Compound; Symmetry; Functional; Remark; Electronic contribution to the electro-optic coefficient r33 [pm/V]; Electronic contribution to the electro-optic coefficient r13 [pm/V]; Electronic contribution to the electro-optic coefficient r22 [pm/V]; Electronic contribution to the electro-optic coefficient r51 [pm/V]
HgAsP; P3m1; r²SCAN and r²SCAN+rVV10; signs depend on the cell's orientation; 2.41; -0.53; -0.67; -0.75